formula & system & method & remark & result \\
\hline
H-terminated Si(110) except at the reaction site & reaction Si2H6(g) → SiH3* + SiH3* (dissociative adsorption) at two bonded surface atoms (bare Si and bare Si), 1.25 nm² supercell & r2SCAN+rVV10 & not checked against measurements & adsorption energy before reaction (negative if bound) -0.47 eV; reaction energy (from the separated reactants to the product) -2.56 eV \\
chlorine-covered α-cristobalite SiO$_{2}$(101) at 4.9 Cl atoms/nm² & etch step (*O)3SiCl + HF(g) → (*O)3SiF + HCl(g) (HF replacing Cl), cell area 1.63 nm² & HSE06-D3(BJ)//r2SCAN+rVV10 with a CCSD(T) cluster correction & not checked against measurements & adsorption energy before reaction (negative if bound) -0.16 eV; reaction energy (from the separated reactants to the separated products) -0.52 eV; reaction energy (from the separated reactants to the adsorbed products, before desorption) -0.72 eV; desorption energy of the gaseous product 0.20 eV \\